DFT results

Cd2SF2 in P4_2/nmc, tetragonal
functional: r²SCAN+rVV10
hydrogenic donor ionization energy E_D: 28.8 meV
orbit radius of a donor electron in the hydrogenic model: 19.8 angstrom
total (electronic + ionic) dielectric constant ε_0 for screening of a point charge: 12.9